Ca single atom + V_Se(top) + V_Se(bottom), nearest pair, in free-standing 1T-PtSe2 monolayer, at the transition state for passing through by r²SCAN+rVV10 -> structural deformation energy of the sheet 2.51 eV